Calculated properties

Cd3BeS4 in I-42m, tetragonal | PBEsol, with HSE06's band energies | percentage of hole resistivity due to acoustic phonon scattering (rounded to the nearest 5%) 10 % | hole transport relaxation time τh 19 fs | c-axis hole mobility (tetragonal, trigonal or hexagonal crystal) 34 cm²/Vs | full-matrix-element hole mobility along the axis where it is largest 34 cm²/Vs | magnitude of the Seebeck coefficient at a hole concentration of 10¹⁸ cm⁻³ in that model 490 uV/K | valence-band DOS mass m*_DOS based on HSE06 band energies 1.02 m_e
corundum-type thallium(III) oxide | PBE0 | magnetization M 0.00 μB per atom
lithium nitrate (LiNO3) in R-3c, rhombohedral | r2SCANh | calculated energy band gap 4.78 eV
LiZn3Ga in P2_1/m, monoclinic, (010) face | r²SCAN | surface energy 0.76 J/m2
KSrNb2O6 in P4/mmm, tetragonal | r²SCAN | magnetization M 0.00 μB per atom
Sr5Bi3O in Pnma, orthorhombic, temperature: 300 | Boltzmann equation in r2SCAN+rVV10 | mean fractional phonon linewidth at T = 300 K from r²SCAN Boltzmann transport calculations 2.83 % | coherence fraction κC/(κP + κC) at 300 K from r2SCAN BTE calculations 19.28 %
MgZn2Se3 in Cmc2_1, orthorhombic | r²SCAN | formation enthalpy -1.05 eV/atom
potassium metaborate (KBO2) in R-3c, rhombohedral, temperature: 300, mass of: K, mass: 7.0 | Boltzmann equation in r2SCAN, with K's mass set to 7 | Tr(κph)/3 at T = 300 K from the phonon Boltzmann equation at the r2SCAN level, with one atomic species assigned a different mass 1.42 W/m·K | lattice thermal conductivity along the most conductive direction at 300 K (BTE, r2SCAN, atomic mass of one element changed) 1.53 W/m·K | lattice thermal conductivity along the least conductive direction at 300 K (BTE, r2SCAN, one element's atomic mass modified) 1.21 W/m·K | lattice thermal conductivity anisotropy κ_max/κ_min at 300 K with one element's mass changed (BTE, r2SCAN) 1.26 | r2SCAN BTE isotope-pure κph at T = 300 K, averaged over directions, with one element assigned a different mass 1.43 W/m·K | r²SCAN BTE mode-averaged phonon linewidth normalized by frequency at 300 K with mass substitution on one element 5.79 %
scandium disilicide (ScSi2) in Cmmm, orthorhombic, (151) face | r²SCAN | surface energy 0.95 J/m2
ordered Mg0.75Hg0.25S in Pmn2_1, orthorhombic | r²SCAN | ρ 3.55 g/cm3 | decomposition energy (negative if stable) 29 meV atom⁻¹ | atomization energy per atom 3.47 eV/atom
EuGe2-type barium disilicide | r²SCAN | minimum over directions of the phonon-limited resistivity ρ at 300 K (r2SCAN, with SOC correction if any) 27.46 micro-ohm cm
SrRh2Sb2 in P4/nmm, tetragonal | r2SCAN+rVV10 (remark: the magnetic order is undecided) | largest local moment 0.31 Bohr magnetons | saturation magnetic polarisation Js 0.00 T | abs(P(EF)) 0.00 % | energy by which FM order is favored over the best competing order -1 meV per magnetic atom
Ba(SH)I in P6_3mc, hexagonal | r2SCAN+rVV10 | calculated energy band gap 4.10 eV
Ag2GaBSe4 in I-4, tetragonal, (101) face | r²SCAN | surface energy 0.29 J/m2
Y2CuGe3 in Fmmm | phonons alone in r2SCAN, at 300 K | electron MFP at 300 K (r²SCAN, incl. SOC correction if any) 6.1 nm | phonon-limited electrical resistivity at 300 K (r2SCAN, including any spin-orbit correction) 50.74 micro-ohm cm
Na4Cu3FeO8 in R-3m, rhombohedral, temperature: 300, mass of: Fe, mass: 12.0 | Boltzmann equation in r2SCAN+U, with Fe's mass set to 12 | r2SCAN+U BTE mode-averaged phonon linewidth normalized by frequency at 300 K with mass substitution on one element 1.13 % | four-phonon scattering fraction for heat-carrying phonons at 300 K (BTE, r2SCAN+U, one element's mass changed) 4.8 % | phonon mean free path at 50% cumulative lattice thermal conductivity at 300 K (BTE, r2SCAN+U, one element's mass changed) 35.4 nm